Calculated properties

CH3CCH adsorbed on Rh(211) by RPBE//rev-vdW-DF2 (remark: the same calculation in rev-vdW-DF2 missed its lab check on binding energies) → ΔG of adsorption at 200 °C and a pressure of 10 Pa, harmonic adsorbate model -0.62 eV, ΔG of adsorption at 300 °C and a pressure of 10 Pa, harmonic adsorbate model -0.35 eV, ΔG of adsorption at 400 °C and a pressure of 10 Pa, harmonic adsorbate model -0.08 eV
amorphous InGaZnO_x (In/Ga/Zn molar ratio 5/1/3), In atom (neighbours O at 2.03, 2.03, 2.09, 2.34 and 2.40 Å; nearest metal Ga at 3.03 Å; 3.08 Å from the defect) at interstitial H (charge +1; as a hydroxyl; nearest metals Zn at 2.4 Å, In at 2.7 Å, In at 2.9 Å, In at 2.9 Å and In at 2.9 Å) by LAK ΔSCF on r2SCAN geometries (remark: not checked against measurements; a learned potential made the glass; includes a lasting rearrangement of the glass; without the cell's charged background, about 0.2 eV higher per unit of positive charge) → In 3d BE shift vs. mean In BE of the defect-free film 0.21 eV
pristine TiN(100), tricarbonyl(trimethylenemethane)ruthenium adsorbed on a full inhibitor layer of 3-hexyne (bound by hexyne → C6H9* + ½ H2; 2.8 per nm²), 1.78 nm² supercell, gas pressure 10 Pa by transition-state theory on optB88-vdW//r2SCAN+rVV10 (remark: not checked against measurements; its electronic state is in doubt; with estimated vibrations) → log10 θeq of the intact molecule at 250 °C, neglecting reactions -8.7
clean Ru(0001), surface Ru atom (bonded to H and 9 Ru; level with the adsorbate-free surface's top heavy atom) beside intact adsorbed SiHMe3, adsorbed at an areal density of 0.99/nm² by RPBE ΔSCF on r2SCAN+rVV10 geometries (remark: its lab check passed, but had no case like this; at best metastable, as a reacted form is lower) → binding energy of the Ru 3d5/2 photoemission line (zero at the Fermi level, calibrated using one measured line) 279.68 eV, Ru 3d5/2 CLS relative to the substrate component -0.31 eV